formula	space group	case	functional	net spin moment [Bohr magnetons per atom]
vanadium(IV) oxide(R)	-	(001) slab, 4.3 Å slab	LDA	0.11
MnAuZn2(110) surface	P4/mmm	3.9 Å slab	LDA	0.92
Ba2Mn2OSe2F2(100) surface	I4/mmm	6.4 Å slab	PBEsol	0.92
hexagonal vanadium disilicide(0001) surface	-	6.3 Å slab	PBEsol	0.26